First-principles data

crystal & symmetry & case & functional & V/N [Å^3/atom] \\
\hline
cadmium gallate & P4̄2m & +2.4% equibiaxial strain in (001) & PBEsol & 14.3 \\
Ga₄TeSe₂S & Cm & - & r2SCAN+rVV10 & 25.3 \\